* CuAuInAlTe4 (C2): LC-ωPBE calculated bandgap energy 5.4 eV
* Sc₂InN₃ (I4/mmm, #139): evGW0@r2SCAN calculated bandgap energy 1.5 eV
* AgSbS (Pnma, #62): r2SCAN+D3(BJ)-ATM calculated bandgap energy 0.3 eV
* Hf4NbZn5 (P4/mmm), (101) surface, 6.5 Å film: HSE calculated bandgap energy 0.0 eV